Computed values

[r2SCAN+rVV10] BaAuBi2 (Cmcm): Fermi-level DOS projected onto Ba 5d orbitals (per eV per Ba atom) = 0.26, Fermi-level DOS projected onto Au 5d orbitals (per eV per Au atom) = 0.12, Fermi-level DOS projected onto Bi 6s orbitals (per eV per Bi atom) = 0.035, Fermi-level DOS projected onto Bi 6p orbitals (per eV per Bi atom) = 0.48
[r2SCAN+rVV10] C₂₀H₁₂ClO₂PS (P1̄): E above hull = 210 meV atom⁻¹, atomisation energy per atom = 5.39 eV/atom, crystallographic density Dx = 1.59 g/cm³
[r2SCAN+rVV10] FrPaBr₆ (R3̄m) (remark: elastically unstable): crystallographic density Dx = 4.72 g/cm³
[r2SCAN] α-CuInSe₂: CIELAB lightness = 61, CIELAB a* (+ red, − green) = 3, b* (CIELAB color) = 5, colour coordinate C* (CIELAB) = 6
[r2SCAN] Ni8In2P (P4/mmm): CIELAB lightness = 82, CIELAB a* (+ red, − green) = -1, b* (CIELAB color) = 9, colour coordinate C* (CIELAB) = 9
[r2SCAN] Ca₂PtH₄ (Pmmn): Bader volume averaged over Ca sites = 14.1 Å³, Bader volume averaged over Pt sites = 31.5 Å³, Bader volume averaged over H sites = 8.7 Å³
[r2SCAN] NiAg₂Zn₅ (I4/mmm): compression modulus = 117 GPa
[r2SCAN] Mg6NiIn3 (Pnnm): ρλ along the worst axis = 21.6 ×10⁻¹⁶ Ω m²
[r2SCAN] Mg₂Cu₄Ga₃ (Cmce): absorption cross section per unit volume of a small sphere in water from 400 to 700 nm = 14 μm²/μm³, absorption cross section per unit volume of a small sphere in water from 700 to 1350 nm = 2.7 μm²/μm³
[r2SCAN+U] YCrMoO₆ (P3̄1c): E above hull = 47 meV atom⁻¹, crystallographic density Dx = 5.08 g/cm³
[r2SCAN] VCoNiPt (Pmmm): mean net atomic charge of V from Bader analysis = 1.22 e, mean net atomic charge of Co from Bader analysis = 0.03 e, mean net atomic charge of Ni from Bader analysis = -0.14 e, mean net atomic charge of Pt from Bader analysis = -1.10 e
[r2SCAN] NaLi₂LaP₂ (P3̄m1): electron density-of-states effective mass = 1.4 m₀, conduction-band effective DOS at 300 K = 4.1e+19 cm⁻³, gap to the next-higher conduction band = 1.36 eV, effective hole mass = 0.61 m₀, valence band DOS mass = 1.1 m₀, effective density of states at the valence band edge at 300 K = 2.9e+19 cm⁻³
[r2SCAN] La₆O₅N (C2/m): main component Vzz of the EFG tensor at N = -0.08 ×10²¹ V/m², EFG asymmetry parameter η at the N site = 0.38, magnitude of the N quadrupole coupling constant = 0.038 MHz, highest nuclear quadrupole resonance frequency of nitrogen = 0.032 MHz
[r2SCAN] La₄Y₁₅Sc (P4/mmm): volume = 34 Å³ per atom
[r2SCAN] Ni₃B (I4̄): main component Vzz of the EFG tensor at B = 0.48 ×10²¹ V/m², EFG asymmetry parameter η at the B site = 0.27, magnitude of the B quadrupole coupling constant = 0.466 MHz, highest nuclear quadrupole resonance frequency of boron = 0.236 MHz
[HSE06] ScGaI (P3̄m1): theoretical band gap including spin-orbit coupling = 0.00 eV
[HSE06] RbNa3Ag2As2 (Pm): theoretical E_gap = 1.0 eV
[r2SCAN] Cu6Au2Ge (P2/m): ρλ along the worst axis = 15.3 ×10⁻¹⁶ Ω m²
[HSE06] Mg₂RhBi (P4/mmm): theoretical E_gap = 0.0 eV
[r2SCAN + spin-orbit coupling] Na₂ZnS₂ (P2₁/c): spin-orbit-induced spin splitting in the valence band = 0.00 meV, linear-in-k valence-band spin-splitting parameter = 0.00 eV Å, CB spin splitting = 0.00 meV, spin-splitting coefficient α for conduction electrons = 0.00 eV Å
[r2SCAN+U] RbBa2Mn2F11 (I4/mmm): main component Vzz of the EFG tensor at Rb = -3.68 ×10²¹ V/m², EFG asymmetry parameter η at the Rb site = 0.00, magnitude of the Rb quadrupole coupling constant = 11.9 MHz, highest nuclear quadrupole resonance frequency of rubidium = 5.94 MHz, main component Vzz of the EFG tensor at Ba = -2.33 ×10²¹ V/m², EFG asymmetry parameter η at the Ba site = 0.00
[r2SCAN] Ca₃ScAl₈ (P3m1): width of the hyperbolic region = 0.00 eV, mean imaginary dielectric constant ε₂ due to interband transitions at wavelengths of 800 to 2500 nm = 41
[r2SCAN] 312 MAX phase Hf₃SnC₂: real part of the relative permittivity at 633 nm = -0.03, imaginary part of the relative permittivity at 633 nm = 20
[HSE06] PrTaO₄ (P2₁/c) (remark: 4f levels left out): theoretical E_gap = 5.2 eV